Task: estimate the HSE06 result for BeP2 (space group C2/c).
Answer: net magnetization 0.0 Bohr magnetons per atom

Q: What does PBEsol give for the (110) surface of UMn (space group Fd-3m)?
A: The surface energy is 2.4 J m-2.